Calculated properties

rev-vdW-DF2 predicts that the (010) PbHgLa₂Si₂ surface in #44 (9.1 Å slab) has a N(E) within ~0.2 eV of EF of 0.442 states/eV per atom.